Pb2AlTaO6 (Fm-3m) was studied in Meep, on r²SCAN with the gap of HSE06, where its WGP ER (λ = 193 nm) equals 30.5 dB and its wire-grid polarizer transmittance at 193 nm equals 26 %.
Pd4GaTh2O3 (I4/mmm) was studied in Meep, on r²SCAN, where its WGP ER (λ = 193 nm) equals 31.7 dB and its wire-grid polarizer transmittance at 193 nm equals 29 %.
Ga2Al3SeI9 (R-3) was studied in Meep, on r²SCAN with the gap of HSE06, where its WGP ER (λ = 193 nm) equals 39.6 dB and its wire-grid polarizer transmittance at 193 nm equals 27 %.
tetragonal BaO2 (I4/mmm) was studied in Meep, on r²SCAN with the gap of HSE06, where its WGP ER (λ = 193 nm) equals 1.3 dB and its wire-grid polarizer transmittance at 193 nm equals 89 %.
Sr16Al8Ta3Nb5O48 (P4/mmm) was studied in Meep, on r²SCAN with the gap of HSE06, where its WGP ER (λ = 193 nm) equals 49.1 dB and its wire-grid polarizer transmittance at 193 nm equals 27 %.
GdScWO6 (Pna2_1) was studied in Meep, on r²SCAN with the gap of HSE06, where its WGP ER (λ = 193 nm) equals 42.3 dB and its wire-grid polarizer transmittance at 193 nm equals 27 %.
Within Meep, on r²SCAN with the gap of HSE06, CsTi2SbO6 (R3) is found to have a WGP ER (λ = 193 nm) of 42.4 dB and a wire-grid polarizer transmittance at 193 nm of 26 %.
Within Meep, on r²SCAN with the gap of HSE06, Mg5HfTa2N8 (P-1) (gap: HSE06, wavelength: 193, period: 100, width: 30, height: 150) is found to have a WGP ER (λ = 193 nm) of 38.2 dB and a wire-grid polarizer transmittance at 193 nm of 28 %.
Hf4N3F2 (P-3m1) was studied in Meep, on r²SCAN+D4, where its WGP ER (λ = 193 nm) equals 26.0 dB and its wire-grid polarizer transmittance at 193 nm equals 33 %.
Bi2SF4 (R-3m) was studied in Meep, on r²SCAN with the gap of HSE06, where its WGP ER (λ = 193 nm) equals 14.4 dB and its wire-grid polarizer transmittance at 193 nm equals 28 %.
Within Meep, on r²SCAN+rVV10 with the gap of HSE06, SrBiO2I (Pnma) (gap: HSE06, wavelength: 193, period: 100, width: 30, height: 150) is found to have a WGP ER (λ = 193 nm) of 37.7 dB and a wire-grid polarizer transmittance at 193 nm of 26 %.
Within Meep, on r²SCAN with the gap of HSE06, soda niter (NaNO3) is found to have a WGP ER (λ = 193 nm) of 5.6 dB and a wire-grid polarizer transmittance at 193 nm of 70 %.
CaZn2N2 (P-3m1) was studied in Meep, on r²SCAN with the gap of HSE06, where its WGP ER (λ = 193 nm) equals 32.3 dB and its wire-grid polarizer transmittance at 193 nm equals 27 %.
Ca2Al3 (Fdd2) was studied in Meep, on r²SCAN, where its WGP ER (λ = 193 nm) equals 7.9 dB and its wire-grid polarizer transmittance at 193 nm equals 25 %.
Within an index that was given by hand, KPt2S3 (R-3m) (gap: HSE06, wavelength: 193, period: 100, width: 30, height: 150) (remark: with an index that was given by hand) is found to have a WGP ER (λ = 193 nm) of 53.3 dB, a wire-grid polarizer transmittance at 193 nm of 28 %, a film refractive index at 193 nm of 2.23 and a film extinction coefficient at 193 nm of 1.15.
Ca2Hf3Ti3O14 (C2/c) was studied in Meep, on r²SCAN with the gap of HSE06, where its WGP ER (λ = 193 nm) equals 24.7 dB and its wire-grid polarizer transmittance at 193 nm equals 34 %.
Within Meep, on r²SCAN+U with the gap of HSE06, Ni3WO6 (R3) is found to have a WGP ER (λ = 193 nm) of 40.5 dB and a wire-grid polarizer transmittance at 193 nm of 29 %.
Within Meep, on r²SCAN with the gap of HSE06, BiSbF6 (Pmn2_1) is found to have a WGP ER (λ = 193 nm) of 12.0 dB and a wire-grid polarizer transmittance at 193 nm of 44 %.
Cu2Ta4O11 (C2/c) was studied in Meep, on r²SCAN+U with the gap of HSE06, where its WGP ER (λ = 193 nm) equals 39.3 dB and its wire-grid polarizer transmittance at 193 nm equals 26 %.
Within Meep, on r²SCAN with the gap of HSE06, Ca3Ag4I10 (P-1) is found to have a WGP ER (λ = 193 nm) of 41.4 dB and a wire-grid polarizer transmittance at 193 nm of 29 %.
Within Meep, on r²SCAN+rVV10 with the gap of HSE06, Sb3AsO6 (Pc) is found to have a WGP ER (λ = 193 nm) of 38.8 dB and a wire-grid polarizer transmittance at 193 nm of 25 %.
NiCrO4 (Cmcm) was studied in Meep, on r²SCAN with the gap of HSE06, where its WGP ER (λ = 193 nm) equals 26.2 dB and its wire-grid polarizer transmittance at 193 nm equals 28 %.
Ni3P (P-3c1) was studied in Meep, on r²SCAN, where its WGP ER (λ = 193 nm) equals 29.7 dB and its wire-grid polarizer transmittance at 193 nm equals 27 %.
Within Meep, on r²SCAN with the gap of HSE06, Y2AlTeSeBr3Cl2 (Pcc2) is found to have a WGP ER (λ = 193 nm) of 48.1 dB and a wire-grid polarizer transmittance at 193 nm of 28 %.